{"compound": "Sc in place of one Co atom 2.1 Å below the Al/Co-terminated CoAl(110) surface", "method": "rev-vdW-DF2", "remark": "run without spin, though it may be magnetic", "height of Sc above the clean surface's top atoms [Å]": -1.70, "displacement of Sc from the lattice site [Å]": 0.45, "distance from Sc to the nearest Co [Å]": 2.48, "distance from Sc to the nearest Al [Å]": 2.62, "Bader charge of Sc [e]": 1.11, "largest displacement of a host atom [Å]": 0.55}
{"compound": "one Sc atom replacing one Al atom 5.7 Å under the Al-terminated (100) face of NiAl", "method": "rev-vdW-DF2", "height of Sc above the clean surface's top atoms [Å]": -5.68, "displacement of Sc from the lattice site [Å]": 0.04, "distance from Sc to the nearest Ni [Å]": 2.56, "distance from Sc to the nearest Al [Å]": 2.90, "Bader charge of Sc [e]": 1.34, "largest displacement of a host atom [Å]": 0.11}